DFT results

Crystal; System; Functional; Remark; Result
InGaZnO4 in a low-density amorphous state at 5.24 g/cm³; O atom (neighbours Ga at 1.85 Å (which has 4 O), Zn at 1.95 Å (4 O), In at 2.01 Å (5 O)), defect-free, quenched sample 6; HSE06 ΔSCF on r²SCAN geometries; "not checked against measurements; a learned potential made the glass"; O 1s binding energy relative to the average for oxygen in the defect-free film -0.52 eV
a-SiO2 with OH coverage of 4.1 nm⁻²; "O atom (in a molecule with no bond to the surface; bonded to C; accepting 2 H bonds from O) of intact adsorbed benzaldehyde, coverage 0.69 per nm²"; r²SCAN ΔSCF on r²SCAN+rVV10 geometries; "not checked against measurements; one small patch, and a learned potential made the glass; the surface is metastable, as it has a lower form; at best metastable, as a reacted form is lower"; "core-level O 1s binding-energy shift (relative to O bonded to C in gaseous benzaldehyde) 0.63 eV; initial-state part of the O 1s shift (relative to O bonded to C in gaseous benzaldehyde) 1.51 eV; final-state (screening) part of the O 1s shift (relative to O bonded to C in gaseous benzaldehyde) -0.88 eV"